Calculated properties

## InAl₃P₄ [No. 121]
PBEsol results
mean atomic volume: 22 A^3/atom